Calculated properties

Formula	Space group	Functional	Result
Mg4 Mn1 Se4 Te1	I-4, #82	r2SCAN+rVV10	hole effective mass mh* harmonically averaged over directions 0.544 m0; largest local magnetic moment (spin contribution) 4.460 Bohr magnetons
Cd3 Mg3 S4 Se2	P3m1, #156	PBEsol	hole effective mass mh* harmonically averaged over directions 0.454 m0; polycrystalline shear modulus in the Voigt-Reuss-Hill approximation 16.26 GPa; Young's modulus (Voigt–Reuss–Hill average) 44.46 GPa; elastic constant C11 79.62 GPa; elastic constant C12 47.74 GPa